Computed values

With r2SCAN, we obtain for monoclinic Pd2Ba3Ge4 (space group C2/m, No. 12) a bare plasma frequency ωpl of 3.00 eV, an rms electron group velocity at EF of 4.96 ×10⁵ m/s, a figure of merit ρ0λ of 31.2 ×10⁻¹⁶ Ω m², a ħω_p,min of 0.86 eV, a maximum Drude plasma frequency of 4.02 eV and a ρλ product along the best axis of 16.8 ×10⁻¹⁶ Ω m².
With r2SCAN+rVV10, we obtain for monoclinic TiTeSe (space group C2/m, No. 12) a bare plasma frequency ωpl of 1.83 eV, an rms electron group velocity at EF of 3.53 ×10⁵ m/s, a figure of merit ρ0λ of 57.3 ×10⁻¹⁶ Ω m², a ħω_p,min of 0.75 eV, a maximum Drude plasma frequency of 2.23 eV and a ρλ product along the best axis of 40.1 ×10⁻¹⁶ Ω m².
With r2SCAN, we obtain for MnPd4Zn5 (space group P4/mmm) a bare plasma frequency ωpl of 4.95 eV, an rms electron group velocity at EF of 6.01 ×10⁵ m/s, a figure of merit ρ0λ of 12.7 ×10⁻¹⁶ Ω m², a ħω_p,min of 3.60 eV, a maximum Drude plasma frequency of 5.51 eV and a ρλ product along the best axis of 10.3 ×10⁻¹⁶ Ω m².
With r2SCAN, we obtain for monoclinic Ga2Ru3Hf2 (space group C2/m, No. 12) a bare plasma frequency ωpl of 3.21 eV, an rms electron group velocity at EF of 3.45 ×10⁵ m/s, a figure of merit ρ0λ of 17.9 ×10⁻¹⁶ Ω m², a ħω_p,min of 2.93 eV, a maximum Drude plasma frequency of 3.69 eV and a ρλ product along the best axis of 13.9 ×10⁻¹⁶ Ω m².
With r2SCAN, we obtain for rhombohedral CaSc3B4O12 (space group R32, No. 155) a bare plasma frequency ωpl of 0.81 eV, an rms electron group velocity at EF of 0.89 ×10⁵ m/s, a figure of merit ρ0λ of 69.9 ×10⁻¹⁶ Ω m², a ħω_p,min of 0.55 eV, a maximum Drude plasma frequency of 0.91 eV and a ρλ product along the best axis of 56.8 ×10⁻¹⁶ Ω m².
Calculations on hexagonal NiSc2As2 (space group P63mc, No. 186) with r2SCAN yield a bare plasma frequency ωpl of 0.93 eV, an rms electron group velocity at EF of 2.34 ×10⁵ m/s, a figure of merit ρ0λ of 187 ×10⁻¹⁶ Ω m², a ħω_p,min of 0.83 eV, a maximum Drude plasma frequency of 0.97 eV and a ρλ product along the best axis of 170 ×10⁻¹⁶ Ω m².
With r2SCAN, we obtain for La2Fe3IrGe4 (space group P-4m2) a bare plasma frequency ωpl of 1.56 eV, an rms electron group velocity at EF of 2.14 ×10⁵ m/s, a figure of merit ρ0λ of 47.1 ×10⁻¹⁶ Ω m², a ħω_p,min of 1.37 eV, a maximum Drude plasma frequency of 1.89 eV and a ρλ product along the best axis of 35.5 ×10⁻¹⁶ Ω m².
Calculations on monoclinic Sc8P3Se4 (space group C2/m, No. 12) with r2SCAN yield a bare plasma frequency ωpl of 2.81 eV, an rms electron group velocity at EF of 3.63 ×10⁵ m/s, a figure of merit ρ0λ of 25.1 ×10⁻¹⁶ Ω m², a ħω_p,min of 2.60 eV, a maximum Drude plasma frequency of 3.06 eV and a ρλ product along the best axis of 21.9 ×10⁻¹⁶ Ω m².
Calculations on tetragonal Al2ZnRh4Y (space group P4/mmm, No. 123) with r2SCAN yield a bare plasma frequency ωpl of 3.82 eV, an rms electron group velocity at EF of 6.70 ×10⁵ m/s, a figure of merit ρ0λ of 25.4 ×10⁻¹⁶ Ω m², a ħω_p,min of 3.76 eV, a maximum Drude plasma frequency of 3.95 eV and a ρλ product along the best axis of 24.1 ×10⁻¹⁶ Ω m².
With r2SCAN, we obtain for TiPd7Cu4 (space group P-3m1) a bare plasma frequency ωpl of 3.52 eV, an rms electron group velocity at EF of 3.79 ×10⁵ m/s, a figure of merit ρ0λ of 16.4 ×10⁻¹⁶ Ω m², a ħω_p,min of 3.07 eV, a maximum Drude plasma frequency of 3.73 eV and a ρλ product along the best axis of 14.8 ×10⁻¹⁶ Ω m².
Calculations on rhombohedral Ti4AlS8 (space group R-3m, No. 166) with r2SCAN yield a bare plasma frequency ωpl of 1.67 eV, an rms electron group velocity at EF of 2.54 ×10⁵ m/s, a figure of merit ρ0λ of 49.5 ×10⁻¹⁶ Ω m², a ħω_p,min of 1.20 eV, a maximum Drude plasma frequency of 1.86 eV and a ρλ product along the best axis of 40.4 ×10⁻¹⁶ Ω m².
Calculations on Pd2PtIn (space group Pmmn) with r2SCAN yield a bare plasma frequency ωpl of 4.85 eV, an rms electron group velocity at EF of 6.14 ×10⁵ m/s, a figure of merit ρ0λ of 13.6 ×10⁻¹⁶ Ω m², a ħω_p,min of 4.56 eV, a maximum Drude plasma frequency of 5.29 eV and a ρλ product along the best axis of 12.3 ×10⁻¹⁶ Ω m².
With r2SCAN, we obtain for orthorhombic SnAgMgSc (space group Pmmm, No. 47) a bare plasma frequency ωpl of 4.85 eV, an rms electron group velocity at EF of 6.62 ×10⁵ m/s, a figure of merit ρ0λ of 15.0 ×10⁻¹⁶ Ω m², a ħω_p,min of 4.56 eV, a maximum Drude plasma frequency of 5.06 eV and a ρλ product along the best axis of 14.4 ×10⁻¹⁶ Ω m².
Calculations on GdOsB2 (space group Pnma) with r2SCAN yield a bare plasma frequency ωpl of 2.22 eV, an rms electron group velocity at EF of 2.49 ×10⁵ m/s, a figure of merit ρ0λ of 27.1 ×10⁻¹⁶ Ω m², a ħω_p,min of 1.88 eV, a maximum Drude plasma frequency of 2.45 eV and a ρλ product along the best axis of 22.0 ×10⁻¹⁶ Ω m².
With r2SCAN, we obtain for tetragonal RhMn2Cr (space group P4/mmm, No. 123) a bare plasma frequency ωpl of 3.77 eV, an rms electron group velocity at EF of 5.16 ×10⁵ m/s, a figure of merit ρ0λ of 19.0 ×10⁻¹⁶ Ω m², a ħω_p,min of 3.32 eV, a maximum Drude plasma frequency of 4.54 eV and a ρλ product along the best axis of 12.6 ×10⁻¹⁶ Ω m².
With r2SCAN, we obtain for tetragonal PtCo2Fe (space group I-4m2, No. 119) a bare plasma frequency ωpl of 6.24 eV, an rms electron group velocity at EF of 5.17 ×10⁵ m/s, a figure of merit ρ0λ of 8.22 ×10⁻¹⁶ Ω m², a ħω_p,min of 5.96 eV, a maximum Drude plasma frequency of 6.37 eV and a ρλ product along the best axis of 7.39 ×10⁻¹⁶ Ω m².